First-principles data

Zr3TiWMnGe3 (Immm, #71), (001)-oriented surface | r²SCAN | surface energy σ: 1.63 J m⁻²